Calculated properties

r2SCAN predicts that the Al5Ru6Mo(011) surface in Immm, orthorhombic (terminated by half a layer of Ru over Al, Ru, Al, Ru and Mo) has a vacuum work function of 4.19 eV. r2SCAN predicts that the (10-10) surface of Y3Mg3RhPtCu in P-6 (ending in Mg over Pt) has a vacuum work function of 3.55 eV. r2SCAN predicts that the Fe3MnSi4(10-11) surface in R3, rhombohedral (terminated by FeSi over MnSi) has a vacuum work function of 4.41 eV. r2SCAN predicts that the Au2Tm(110) surface in I4/mmm, tetragonal (terminated by Au2Tm over Au2Tm) has a vacuum work function of 3.97 eV. r2SCAN gives the (10-11) surface of CaSc3Rh4 in R-3m (ending in Ca over Rh) a vacuum work function of 2.60 eV. r2SCAN gives the (11-20) surface of ZrCoGa in P-62m (ending in half a plane of Ga over 2 Ga) a vacuum work function of 4.35 eV. r2SCAN gives the Zr5C4N(10-11) surface in R-3m, rhombohedral (terminated by Zr over C, Zr, C, Zr, C, Zr and C) a vacuum work function of 3.39 eV. r2SCAN predicts that the Ga8FeY2(100) surface in P4/mmm, tetragonal (terminated by 5 Ga over Y2FeGa3) has a vacuum work function of 4.39 eV. r2SCAN predicts that the RhSc5(20-1) surface in C2/m, monoclinic (terminated by Sc over Sc and Sc) has a vacuum work function of 3.14 eV. r2SCAN gives the RuZrBa3O7(103) surface in I4mm, tetragonal (terminated by O over Ba and ZrO) a vacuum work function of 2.15 eV. r2SCAN gives the Al7Mg(110) surface in Fm-3m, cubic (terminated by 4 Al over MgAl3) a vacuum work function of 4.18 eV. r2SCAN gives the SnMnBiO6(210) surface in P42nm, tetragonal (terminated by O over O, O (out of BiMnSnO2) and BiMnSn) a vacuum work function of 6.16 eV. r2SCAN predicts that the IrRh3Sr2(0001) surface in R-3m, rhombohedral (terminated by half a layer of Ir over Sr) has a vacuum work function of 2.36 eV. r2SCAN gives the Ga2Au2HfSc(0001) surface in P-6m2, hexagonal (terminated by Sc over Au) a vacuum work function of 2.54 eV. r2SCAN predicts that the NbHf3O(100) surface in Pm-3m, cubic (terminated by HfNb over Hf2O) has a vacuum work function of 4.33 eV. r2SCAN+rVV10 gives the Sb2F13(012) surface in P-1, triclinic (terminated by F over F, F, Sb, F, F, F and F) (remark: The work function lies outside the usual range, so it may be wrong) a vacuum work function of 10.61 eV. r2SCAN gives the ZnMo2Ti6(001) surface in C2/m, monoclinic (terminated by Zn over Ti) a vacuum work function of 4.07 eV. r2SCAN+rVV10 gives the HgGeTe(0001) surface in P3m1, trigonal (terminated by half a layer of Hg over Te) a vacuum work function of 4.84 eV. r2SCAN predicts that the PdSrGe3(101) surface in I4mm, tetragonal (terminated by Ge over Pd) has a vacuum work function of 4.70 eV. r2SCAN predicts that the SnGa5Ba5(10-10) surface in P-6m2, hexagonal (terminated by 2 Ba over 2 Ga) has a vacuum work function of 2.35 eV. r2SCAN predicts that the SnAl2Ba3Si(001) surface in Imm2, orthorhombic (terminated by Ba over Sn) has a vacuum work function of 1.69 eV. r2SCAN gives the (111) surface of K3Pt2O4 in Cmcm (ending in K over O) a vacuum work function of 3.47 eV. r2SCAN gives the Al8NbHf3(10-11) surface in R3m, rhombohedral (terminated by Hf over 3 Al and Nb) a vacuum work function of 4.10 eV. r2SCAN gives the AlPd2Ca2(100) surface in C2/c, monoclinic (terminated by Ca over Pd) a vacuum work function of 3.10 eV.